We ran r²SCAN on the neutral S self-interstitial in orthorhombic CuS₄SbSn in Imma, No. 74 (28-atom supercell, referenced to the pure elements) and found that its defect formation enthalpy ΔH_f is 1.13 eV.

We ran WC on a slab model of the (100) surface of Al₅Pd₂Zr (roughly 10 angstroms thick, using the ordered phase's crystallographic axes) and found that its electronic DOS in a window of about ±0.2 eV centered on the Fermi energy is 0.377 states/eV per atom.

We ran PBEsol on a substitutional Sb impurity at the Te site (site 2 of 3) in orthorhombic SeTe₂Zn₃ in Pmm2, No. 25 (1 of 8 replaced) and found that its substitution energy E_sub is 1.43 eV.

When Ag2CdSnTe2SSe in P1 is calculated with TASK, the onset of the high-absorption region (α ≥ 10/μm) is 1.898 eV, the reflectance at 589 nm is 24.04 %, the n(589 nm) is 2.772, the optical constant k at λ = 589 nm is 0.607, the n(193 nm) is 2.152 and the optical constant k at λ = 193 nm is 1.624.

When Ir substituting for Co (11-fold site) in CaCo6As4 in P-6m2 (1 in 18) is calculated with r²SCAN, the electronic DOS in a window of about ±0.4 eV centered on the Fermi energy is 0.656 states/eV per atom.

We ran r²SCAN on the (112̄0) face of rhombohedral NiSi₂Sr in R3m, No. 160 (3.9 Å thick layer) and found that its vacuum work function is 3.44 eV.

We ran HSE12 on the (100) surface of Sr2Ca2Bi2S in I4/mmm (12.9 Å film) and found that its calculated E_g (direct) is 0.435 eV.

When a substitutional Ta impurity at the Cu site in β-CCuNS in P6₃mc, No. 186 (1 of 8 replaced) is calculated with PBEsol (remark: doubtful: the moment doesn't fit the electron count, so bands are partly filled on this k-mesh), the total spin magnetic moment of the cell is 1.556 μ_B and the max. atomic spin moment m_s is 0.332 μ_B.

When a neutral vacant Ga site (next to 4 N) in orthorhombic AsGa₂InN₂ in Imm2, No. 44 (30-atom supercell) is calculated with LDA, the electronic DOS in a window of about ±0.4 eV centered on the Fermi energy is 0.171 states/eV per atom.

We ran optPBE-vdW on neutral antisite Ni on the Ge sublattice in tetragonal CaGe₂NiRu in I4̄m2, No. 119 (25-atom supercell) and found that its electronic DOS in a window of about ±0.4 eV centered on the Fermi energy is 0.551 states/eV per atom.

When rhombohedral BiF₆Mo in R3̄, No. 148 is calculated with PBEsol, the net spin moment is 0.38 μB per atom.

When a substitutional Re impurity at the Mn site (site 1 of 2) in tetragonal MgMn₅O₈ in I4̄m2, No. 119 (1 of 10 replaced) is calculated with PBEsol (remark: not the ground state), the substitution energy E_sub is 3.74 eV.

We ran PBEsol on neutral antisite Sb on the Zr sublattice (site 1 of 2) in tetragonal Pt₄Sb₄Zr₃ in I4̄2m, No. 121 (33-atom supercell) and found that its calculated max. energy gap near E_F is 0.456 eV and its calculated highest occupied to lowest unoccupied eigenvalue gap is 0.000 eV.

When a slab model of the (010) surface of GaNaO₂ (thickness ≈ 7 Å) is calculated with HISS, the EA is 2.64 eV.

We ran PBEsol on a neutral Zn-on-Be antisite in BaBe2ZnB2O6F2 in P-3 (42-atom cell) and found that its calculated max. energy gap near E_F is 4.743 eV and its calculated highest occupied to lowest unoccupied eigenvalue gap is 4.743 eV.

When monoclinic SSe₃Sn₄Te₄ in Cm, No. 8 is calculated with rVV10, the formation energy from the elements is -0.24 eV atom⁻¹.

We ran GAM on the (010) face of monoclinic Cs₂Pb₂STe₂ in C2/m, No. 12 (10.5 Å thick layer) (remark: doubtful: it includes the strain energy of another functional's geometry) and found that its specific surface energy is 0.16 J m-2.

When the neutral Br self-interstitial in rhombohedral BiBr₆InTl₂ in R3, No. 146 (30-atom supercell) is calculated with BEEF-vdW, the calculated max. energy gap near E_F is 1.229 eV and the calculated highest occupied to lowest unoccupied eigenvalue gap is 0.000 eV.

We ran r2SCAN+rVV10 on monoclinic C₂CrFeNa₆O₁₄Si₂ in Pm, No. 6 (remark: not the ground state; doubtful) and found that its m_h* (harmonic average over directions) is 4.670 m_e.

We ran rev-vdW-DF2 on Re substituting for Ge in A15 V3Ge in Pm-3n (1 in 8) and found that its electronic DOS in a window of about ±0.4 eV centered on the Fermi energy is 1.137 states/eV per atom.

When tetragonal MgTaTi in P4/nmm, No. 129 is calculated with PBEsol, the electronic DOS in a window of about ±0.4 eV centered on the Fermi energy is 0.994 states/eV per atom.

We ran PBEsol on tetragonal GeHfO₄ in I4₁/amd, No. 141 and found that its conduction-band effective mass is 0.45 m_e.

We ran PBEsol+DMFT on the (0001) face of trigonal Ga₂Mn₂Si in P3̄m1, No. 164 (10.0 Å thick layer) and found that its largest paramagnetic-state d-shell local moment at long times is 2.968 μ_B and its largest unscreened (instantaneous) d-shell local moment is 3.243 μ_B.

When a two-dimensional crystal of rhombohedral PSi in R3̄m, No. 166 (number of layers: 1) is calculated with HSE06+D3, the cleavage energy is 0.23 J m-2.